Simulation summary

Crystal  Symmetry  System  Method  Result
CaPdSeO6  P312  at 600 K  r²SCAN  ω at 50% κph accumulation (100 nm grains) 107 cm⁻¹; ω at 90% κph accumulation (100 nm grains) 251 cm⁻¹
AuIrS2  P63/mmc  at 600 K  r²SCAN  phonon frequency below which 50% of the heat is carried 57 cm⁻¹; phonon frequency below which 90% of the heat is carried 138 cm⁻¹